ωB97X-D3(BJ) gives the gas-phase addition reaction Ir[MeC(NMe)2](CO) + SiH$_2$Cl$_2$ → IrH[MeC(NMe)2](SiHCl$_2$)(CO) (Me-amd: N,N'-dimethylacetamidinate) a Hirshfeld partial charge on the Ir atom of the first reactant of 0.06 e, a second reactant's reacting Si–H bond length of 1.47 Å, a Mayer bond order of the second reactant's reacting silicon–hydrogen bond of 0.94 and a Hirshfeld partial charge on the Si atom of the second reactant of 0.35 e.